{"compound": "Cd3PbSe2Te2", "space_group": "Cm, monoclinic", "method": "GGA-PBEsol", "lattice constant a [Å]": 15.96, "lattice constant b [Å]": 4.438, "lattice constant c [Å]": 7.544, "density [g/cm³]": 6.228, "mean distance to the nearest neighbour [Å]": 2.715, "β of the conventional cell [°]": 107.2}